First-principles data

Crystal, Method, Remark, Electron barrier height [eV], Hole barrier height [eV]
"Na(110) on a Nb2O5(100) substrate, fit 2", r²SCAN+rVV10 with HSE06 band edges, this method failed a lab check: a barrier's change between two metals on one substrate, 0.186, 3.92
TiGe2/InP(110) Schottky junction, r²SCAN with HSE06 band edges, this method failed a lab check: a barrier's change between two contacts on one III–V crystal; this method failed a lab check: a barrier's change between two nitrides or other such compounds on Si or Ge, 0.192, 1.14